First-principles data

## fluorinated m-ZrO2(-111) at a coverage of 18.0 F atoms nm⁻²
PBEsol ΔSCF on r²SCAN+rVV10 geometries results
remark: its lab check passed, but had no case like this; the surface is metastable, as it has a lower form; its calibration, in a metal, may not carry over
Zr 3d5/2 binding energy (interior line, about 5 Å deep, referenced to the vacuum level, calibrated to one measured line): 188.50 eV